{"compound": "zinc-blende germanium carbide", "space_group": "F-43m, no. 216", "method": "LDA", "cell volume per atom [Å³ per atom]": 11.9}
{"compound": "YZn2Ga", "space_group": "P63/mmc", "system": "(10-10) surface, 7.4 Å film", "method": "r2SCAN+D3(BJ)-ATM", "surface energy [J/m²]": 1.55}